* Al₃N₄Y (Cm): Meep, on r2SCAN with the gap of HSE06 zone efficiency of a planar lens at 365 nm 75.9 %